DFT results

crystal; symmetry; case; theory; remark; result
aqueous cleavage of the Si-N bond of Si(OH)3-N(SiH3)2 (a cluster model of silicon nitride) by water (helped by NH4⁺); -; 3 further explicit waters, etchant at 1 mol/L, associative path; r²SCAN-D4/SMD//B3LYP-D4; "this method missed its lab check; the change with temperature is unreliable; ωB97M-V's Si-N barriers are far below those from measured etch rates"; lg(k/s⁻¹) per bond from Eyring theory at 80 °C and c(etchant) = 1 mol/L -1.9
baddeleyite-type hafnia; -; H_i, net spin 1 μB at charge 0 and 0 μB at charge -1; HISS; "one charge is never the lowest (negative U); such values missed their lab check"; "vertical emission energy for radiative electron capture at charge state 0 1.15 eV; vertical absorption energy for exciting an electron from the defect at charge -1 to the conduction band 5.15 eV"
the reaction SiI2OC(CH3)(CHC(CH3)(O))* → SiIOC(CH3)(CHC(CH3)(O))* + I* on Si-terminated MnP-type RhSi(011) (axes b < a < c); -; -; harmonic transition-state theory on r²SCAN+rVV10//rev-vdW-DF2; "the same calculation in rev-vdW-DF2 missed its lab check on barriers; the barrier may be too low, as DFT didn't follow the whole path"; "lg(k_fwd/s⁻¹) at 200 °C 7.2; lg(k_fwd/s⁻¹) at 300 °C 8.1; lg(k_fwd/s⁻¹) at 400 °C 8.8; log10 of the reverse rate constant in s⁻¹ at 300 °C, per site at unit coverages 4.0"
otherwise H-covered Si(001)-2×1; -; band of the rock of SiH3 bonded to Ge (2 modes per cell) at the reacting site after the step SiH3CH3(g) → SiH3* + CH3* (at the two atoms of one dimer (bare Ge and bare Ge)), 2.4 nm² cell; PBEsol; "not checked against measurements; the product may have lower forms; rough, from few k-points"; total in-plane IR intensity per cell (both components added) 29 km/mol
In-Ga-Zn oxide (amorphous, 5:1:6 metal atomic ratio); -; "In atom (neighbours O at 2.05, 2.09 and 2.22 Å; nearest metal Zn at 3.09 Å; 2.04 Å from the defect) with the most spin in its sphere at an O vacancy (charge +1; the missing O was bonded to 1 In and 3 Zn; nearest metals In at 2.0 Å, Zn at 2.4 Å, Zn at 2.5 Å, Zn at 2.7 Å and Zn at 3.7 Å)"; HSE06 on r²SCAN geometries; "not checked against measurements; a learned potential made the glass; this method's Ga and In couplings were 30 to 70% too small in two measured radicals; the isotropic part lacks core polarization; this form is never the stable one in HSE06"; "¹¹⁵In Fermi contact hyperfine coupling 4762 MHz; principal hyperfine parameter Aii of ¹¹⁵In (smallest in magnitude) 4649 MHz; ¹¹⁵In A-tensor principal value (middle by absolute value) 4651 MHz; strongest principal hyperfine coupling to the indium-115 nucleus 4987 MHz"
gaseous Fe(C2Me2)(CO)3; -; name: (2-butyne)tricarbonyliron; B2GP-PLYP-D3(BJ)//ωB97X-D3(BJ); "not checked against measurements; a ground state's spin is unsure"; adiabatic IE 8.51 eV
one Bi atom on free-standing nanoporous graphene with a pore made by removing one carbon hexagon, its 6 rim atoms replaced by O; -; at the transition state for passing through; r²SCAN+rVV10; the top is a crossing of two electronic states; "out-of-plane distance from the centre plane of the sheet 0.36 Å; QTAIM charge of Bi 0.41 e; nearest-neighbor Bi–O distance 2.85 Å; deformation energy of the sheet 0.05 eV"
the gas-phase reaction Ru(EtCp)2 → Ru(cyclo[C(CH2)CHCHCHCH])(EtCp) + CH3; -; -; CCSD(T)//PBE0-D3(BJ); not checked against measurements; 298 K enthalpy of reaction 337.5 kJ mol⁻¹
monoclinic zirconium dioxide; P2_1/c; H_i-Nb_Zr pair, charge -1, C1 symmetry, local vibrational mode: the 3rd highest of 3; r2SCAN; -; Δω_harm (¹⁶O → ¹⁸O at a nearby O site) -4.6 cm⁻¹
gas-phase dissociative electron attachment e⁻ + triaz → (CH3)2CHNN + NiPr⁻; -; parent molecule: the neutral radical of the 1,3-diisopropyltriazenido ligand; r²SCAN-D4//ωB97X-D3(BJ); not checked against measurements; thermochemical onset at 0 K 1.49 eV
amorphous InGaZnO4 of low density (5.24 g/cm³); -; Zn atom (bonded to 4 O at 1.91 to 2.01 Å), defect-free, quenched sample 7; LAK on r²SCAN geometries; "such values missed their lab check; a learned potential made the glass"; ⁶⁷Zn NQCC (C_Q) 29.1 MHz
thermal atomic layer deposition of Ru on Ru(0001) from Ru(dmbd)(CO)3 and O3, with the metal precursor dosed first; -; doses: 10 Pa for 2 s then 100 Pa for 10 s, with 5 s purges, dmbd: 2,3-dimethylbutadiene; a mean-field microkinetic model on r²SCAN+rVV10//rev-vdW-DF2 (worse than guessing on published processes); "this model missed its lab check; the model has no sink for the precursor's carbon, so any that stays limits growth; no sign that the precursor is stable; the window has gaps"; highest temperature of the ALD window, scanned from 50 to 400 °C 400 °C
gas-phase reaction Li(NEt2) → LiH + EtN=CHMe; -; -; PBE0-D3(BJ); not checked against measurements; "molar enthalpy of reaction, Δ_rH_m, at 298 K 149.7 kJ mol⁻¹; entropy of reaction at 298 K and 1 bar 147 J/(mol K)"
gas-phase dissociative ionization e⁻ + PCl2(NEtMe) → PCl(NEtMe) + Cl⁺ + 2 e⁻; -; -; PBE0-D3(BJ)//ωB97X-D3(BJ); not checked against measurements; thermochemical onset at 0 K 16.45 eV
amorphous In-Ga-Zn oxide (In:Ga:Zn = 1:1:2); -; O atom (of those within 4 Å) whose 1s level changes most at an O vacancy (charge +2); r²SCAN with half a core hole; "such values missed their lab check; a learned potential made the glass; some sites aren't minima in HSE06; most sites include a lasting rearrangement of the glass"; "O K-edge absorption centroid shift relative to the same atom without the defect, averaged over 16 sites -0.08 eV; change in centroid energy of an atom's O K-edge absorption on introducing the defect, lowest of 16 sites -0.27 eV; shift of the intensity-weighted mean energy of the oxygen K-edge absorption from the same atom's defect-free value, maximum over 16 sites 0.22 eV; 1σ dispersion of the change in X-ray absorption centroid position at the oxygen K edge over 16 sites 0.17 eV"
the reaction Mo(C2H5)F3* → MoF3* + C2H5* on Mo(110); -; -; rev-vdW-DF2; this method missed its lab check; barrier height from the adsorbed reactant to the transition state 0.48 eV